Calculated properties

With GGA-PBEsol, we obtain for the point defect Na_Sr in hexagonal SrHg3 [P63/mmc, hexagonal] (1/6 substitution) a N(E) within ~0.4 eV of EF of 0.464 states/eV per atom. With HSE, we obtain for the point defect Se_S in tetragonal Ti5S4 [I4/m, tetragonal] (1/12 substitution) a N(E) within ~0.4 eV of EF of 0.529 states/eV per atom. With HSE, we obtain for Zr substituting for Nb (site 3 of 4) in Ta2Nb4As3P3 [P1] (1 in 16) a N(E) within ~0.4 eV of EF of 0.189 states/eV per atom. Calculations on the point defect Co_Cu in hexagonal LaCu2Al3 [P6/mmm, hexagonal] (1/18 substitution) with HSE yield a N(E) within ~0.4 eV of EF of 0.260 states/eV per atom. With BEEF-vdW, we obtain for Ge substituting for Si in Ti2Si [I4/mcm] (1 in 8) a N(E) within ~0.4 eV of EF of 0.687 states/eV per atom. With AM05, we obtain for orthorhombic TaVFe2P2 [Pmn21, orthorhombic] a N(E) within ~0.4 eV of EF of 0.641 states/eV per atom. With PBEsol+SOC, we obtain for Al substituting for Fe in Sc2FePt [Fm-3m] (1 in 8) a N(E) within ~0.4 eV of EF of 0.575 states/eV per atom, a max. atomic spin moment ms of 0.682 Bohr magnetons and a largest orbital moment magnitude on any atom of 0.019 Bohr magnetons. Calculations on the point defect Ru_Ir (4-fold site) in tetragonal Sc2VIr5B2 [P4/mbm, tetragonal] (1/20 substitution) with GGA-PBEsol yield a N(E) within ~0.4 eV of EF of 0.539 states/eV per atom, a spin polarization P close to the Fermi level of 17.56 % and a max. atomic spin moment ms of 0.458 Bohr magnetons.